DFT results

AgBa₆N (space group R3̄, rhombohedral) was studied in DFT (r2SCAN), where its unscreened plasma frequency equals 1.43 eV, its root mean square (RMS) electron velocity on the Fermi surface equals 2.08 ×10⁵ m/s, its ρ$_0$ × λ equals 54.4 ×10⁻¹⁶ Ω m², its lowest Drude plasma frequency equals 1.36 eV, its ħω_p (max) equals 1.56 eV and its ρλ product along the best axis equals 49.1 ×10⁻¹⁶ Ω m².

Within hybrid DFT (HSE06), Ba2Sb3 (space group P21/c) is found to have a calculated minimum direct band gap of 0.90 eV and a calculated E$_{gap}$ with SO coupling of 0.67 eV.